First-principles data

Q: What does PBE0-D3(BJ)/SMD//B3LYP-D4 give for HF attack on Si(OH)F2-OH in water with cleavage of the Si-O bond (explicit solvation by 3 further H2O, 1 mol dm⁻³ etchant, by an associative mechanism) (remark: this method missed its lab check; the vibrations don't confirm a saddle)?
A: The ΔG(TS3, Si–O cleavage) vs. separated reactants at 25 °C is 27.3 kJ/mol.

Task: estimate the r2SCAN-D4/SMD//B3LYP-D4 result for the aqueous cleavage of the Al-O bond of [Al(OH)3-OSi(OH)3]⁻ (a cluster model of a silicate of Al) by H2O2 (keeping its O-O bond) (1 M etchant, 3 more waters treated explicitly, bond from the metal to the incoming group forms first) (remark: this method missed its lab check; in ωB97M-V/SMD it lies below a neighboring minimum, so is no barrier from that side; includes the metal's uptake of water; the metal may hold too few waters; forms with a further bridge, which can be much lower, were left out).
Answer: ΔG(TS3, Al–O cleavage) vs. separated reactants at 25 °C 39.8 kJ/mol

Q: What does r2SCAN-D4/SMD//B3LYP-D4 give for Si-N bond breaking by F⁻(aq) in SiCN modeled as a Si(CH3)(OH)2-NHSiH3 cluster (explicit solvation by 3 further H2O, 1 mol dm⁻³ etchant, by an associative mechanism) (remark: this method missed its lab check; in ωB97M-V/SMD it lies below a neighboring minimum, so is no barrier from that side)?
A: The relative Gibbs energy of TS3 (Si-N scission and H transfer, 25 °C, separated reactants = 0) is 56.3 kJ/mol.

Q: What does PBE0-D3(BJ)/SMD//B3LYP-D4 give for HF attack on a Ga(OH)2(H2O)-PH2 cluster representing GaP with Ga–P bond rupture in aqueous medium (1 M etchant, 2 more waters treated explicitly, bond from the metal to the incoming group forms first) (remark: this method missed its lab check; in ωB97M-V/SMD it lies below a neighboring minimum, so is no barrier from that side; includes the metal's uptake of water; the metal may hold too few waters)?
A: The ΔG(TS3, Ga–P cleavage) vs. separated reactants at 25 °C is -8.4 kJ/mol.

Q: What does ωB97M-V/C-PCM//B3LYP-D4 give for the wet-etch step in which aqueous H3PO4 breaks the Si-O bond of SiH2(OSiH3)-OSiH3 (a cluster representing HSQ) (explicit solvation by 3 further H2O, 1 mol dm⁻³ etchant, by an associative mechanism) (remark: this method missed its lab check; in ωB97M-V/SMD it lies below a neighboring minimum, so is no barrier from that side)?
A: The ΔG(TS3, Si–O cleavage) vs. separated reactants at 25 °C is 49.7 kJ/mol.

Q: What does PBE0-D3(BJ)/SMD//B3LYP-D4 give for the aqueous cleavage of the Hf-O bond of Hf(OH)3-OHf(OH)3 (a cluster model of HfO2) by oxalic acid (1 M etchant, 3 more waters treated explicitly, bond from the metal to the incoming group forms first) (remark: this method missed its lab check; no saddle was found, so a constrained structure stands in for it; includes the metal's uptake of water; the metal may hold too few waters; forms with a further bridge, which can be much lower, were left out)?
A: The ΔG(TS3, Hf–O cleavage) vs. separated reactants at 25 °C is -80.6 kJ/mol.

Task: estimate the ωB97M-V/C-PCM//B3LYP-D4 result for the aqueous cleavage of the Si-O bond of SiF2-O in the ring SiF2O(SiH2O)4 (a cluster model of SiO2) by HF2⁻ (explicit solvation by 3 further H2O, 1 mol dm⁻³ etchant, by an associative mechanism) (remark: this method missed its lab check; in ωB97M-V/SMD it lies below a neighboring minimum, so is no barrier from that side).
Answer: Gibbs free energy change at 25 °C from the isolated reactants to the third transition state (transfer of hydrogen) -9.1 kJ/mol

Task: estimate the PBE0-D3(BJ)/SMD//B3LYP-D4 result for Si-N bond breaking by H2O (H3PO4-assisted, aqueous, Si3N4 cluster model Si(NH2)3-N(SiH3)2) (explicit solvation by 3 further H2O, 1 mol dm⁻³ etchant, by an associative mechanism) (remark: this method missed its lab check; in ωB97M-V/SMD it lies below a neighboring minimum, so is no barrier from that side).
Answer: Gibbs free energy change at 25 °C from the isolated reactants to the third transition state (transfer of hydrogen) -58.4 kJ/mol

Task: estimate the PBE0-D3(BJ)/SMD//B3LYP-D4 result for Si-Si bond cleavage in Si(SiH3)2(OH)-SiH3 (a cluster model of silicon) by H2F3⁻ in aqueous solution (explicit solvation by 3 further H2O, 1 mol dm⁻³ etchant, by an associative mechanism) (remark: this method missed its lab check; in ωB97M-V/SMD it lies below a neighboring minimum, so is no barrier from that side).
Answer: free energy of TS3 with respect to the isolated reactants at 25 °C for Si–F bond formation with 5 hydrogen transfers 72.4 kJ/mol

Task: estimate the LC-ωPBE-D3(BJ)/SMD//B3LYP-D4 result for H2PO4⁻-mediated hydrolysis of the Si–O linkage in the SiO2 model compound Si(OSiH3)2F-OSiH3 under aqueous conditions (explicit solvation by 3 further H2O, 1 mol dm⁻³ etchant, by an associative mechanism) (remark: this method missed its lab check; in ωB97M-V/SMD it lies below a neighboring minimum, so is no barrier from that side).
Answer: Gibbs free energy change at 25 °C from the isolated reactants to the third transition state (transfer of hydrogen) 35.9 kJ/mol

Q: What does ωB97M-V/C-PCM//B3LYP-D4 give for Si–N bond rupture upon HF attack on the silicon nitride model compound Si(OH)F2-NHSiH3 in aqueous media (explicit solvation by 3 further H2O, 1 mol dm⁻³ etchant, by an associative mechanism) (remark: this method missed its lab check; no saddle was found, so a constrained structure stands in for it)?
A: The ΔG(TS3, Si–N cleavage) vs. separated reactants at 25 °C is -2.1 kJ/mol.

Q: What does PBE0-D3(BJ)/SMD//B3LYP-D4 give for aqueous-phase Si–O bond scission by HF + H3O⁺ in the SiO2 model cluster Si(OSiH3)2(OH)-OSiH3 (explicit solvation by 3 extra waters, 1 molar etchant in preassociated form, associative channel) (remark: this method missed its lab check; in ωB97M-V/SMD it lies below a neighboring minimum, so is no barrier from that side)?
A: The ΔG(TS3, Si–O cleavage) vs. separated reactants at 25 °C is 45.5 kJ/mol.

Task: estimate the PBE0-D3(BJ)/SMD//B3LYP-D4 result for aqueous-phase acidic hydrolysis of the silicon–nitrogen bond by H3O⁺ in silicon nitride modeled as the Si(NH2)F2-NH2 cluster (explicit solvation by 3 further H2O, 1 mol dm⁻³ etchant, by an associative mechanism) (remark: this method missed its lab check; in ωB97M-V/SMD it lies below a neighboring minimum, so is no barrier from that side).
Answer: Gibbs free energy change at 25 °C from the isolated reactants to the third transition state (transfer of hydrogen) -36.5 kJ/mol

Task: estimate the PBE0-D3(BJ)/SMD//B3LYP-D4 result for Si–N bond cleavage by H2O, aided by H2PO4⁻(aq), in the Si(NHSiH3)2(OH)-NHSiH3 cluster model of silicon nitride (explicit solvation by 3 further H2O, 1 mol dm⁻³ etchant, by an associative mechanism) (remark: this method missed its lab check; in ωB97M-V/SMD it lies below a neighboring minimum, so is no barrier from that side).
Answer: ΔG(TS3, Si–N cleavage) vs. separated reactants at 25 °C 37.5 kJ/mol

Task: estimate the ωB97M-V/SMD//B3LYP-D4 result for the aqueous cleavage of the Si-N bond of Si(NHSiH3)2F-NHSiH3 (a cluster model of silicon nitride) by NH2OH (by its O) (explicit solvation by 3 further H2O, 1 mol dm⁻³ etchant, by an associative mechanism) (remark: this method missed its lab check).
Answer: ΔG(TS3, Si–N cleavage) vs. separated reactants at 25 °C 35.3 kJ/mol and Gibbs free energy change from the separated reactants to the product complex at 25 °C -4.1 kJ/mol

Q: What does LC-ωPBE-D3(BJ)/SMD//B3LYP-D4 give for the aqueous cleavage of the Si-Si bond of SiH(OSiH3)2-SiH3 (a cluster model of silicon's native oxide) by HF (explicit solvation by 3 further H2O, 1 mol dm⁻³ etchant, by an associative mechanism) (remark: this method missed its lab check; in ωB97M-V/SMD it lies below a neighboring minimum, so is no barrier from that side)?
A: The ΔG(separated reactants → TS3) at 25 °C with 2 H transfers in TS3 is 77.5 kJ/mol.